First-principles data

We ran SOGGA on Mo₃Ru₃AgAl in Pmm2 (shear strain of +4.5% between the [010] and [001] directions) and found that its electronic density of states near the Fermi level (within about 0.2 eV) is 0.947 states/eV per atom, its strain energy E_s is 5.047 meV/atom and its stress in shear is 2.442 GPa. When InGeP in P3m1 is calculated with DFT-PBEsol, the C44 is 31.47 GPa, the ν_VRH is 0.266, the Vickers hardness predicted by an empirical model is 5.432 GPa, the longitudinal wave velocity of the polycrystalline aggregate is 4.789 km s⁻¹, the shear sound speed (polycrystalline) is 2.705 km s⁻¹ and the elastic Debye temperature θ_D is 308.0 K. When YNiPb in P6₃/mmc is calculated with DFT-r2SCAN, the volumetric mass density is 9.222 g/cm3, the average nearest-neighbor distance is 2.810 angstrom, the length of lattice vector a is 4.553 angstrom, the unit-cell parameter c is 7.118 angstrom and the average Ni-site bond length (3 nearest neighbors) is 2.629 angstrom. We ran HSE06+D3(BJ) on TiMo₃S₆Te₂ in P3m1 ((0001) plane strained biaxially by +0.8%) and found that its calculated band gap E_g is 0.0 eV. We ran DD-RSH-CAM on LaInGeN₂O₂ in P3m1 (at the lattice parameters of LaYGeN₂O₂) and found that its calculated minimum direct band gap is 2.310 eV. We ran DFT-r2SCAN on TiNiSi₃ in Cmmm and found that its electronic density of states near the Fermi level (within about 0.2 eV) is 0.264 states/eV per atom. Experiment gives unstrained SnSe2 (trigonal, P-3m1) an electron mass of 2.9 m_e (density-of-states). When CdI2-type stannic selenide ((10-10) plane strained biaxially by +1.5%) is calculated with N12-SX, the CBM effective mass is 0.39 mₑ. When Sr₂CaAsPO₈ in R3m is calculated with DFT-HSE06, the calculated band gap E_g is 6.4 eV. We ran vdW-DF2 on VNb₂Si₂C₅ in P3m1 and found that its E_form is 0.0 eV per atom. Measurements on GaSe (phase not stated) find a hole mass of 0.5 m_e (density-of-states, approximate value, p-type, Hall constant). We ran optB88-vdW on γ-gallium monoselenide in R3m (+1% uniaxial deformation along [11-20]) and found that its hole effective mass (harmonic mean over directions) is 0.263 mₑ. We ran DFT-PBEsol on Ca₂Ni₄AgBi₃ in P-4m2 and found that its mean atomic volume is 20 A^3/atom. When In3Al5PAs7 in Pm is calculated with MACE-MPA-0 (machine-learned potential), the E_form is -0.4 eV per atom.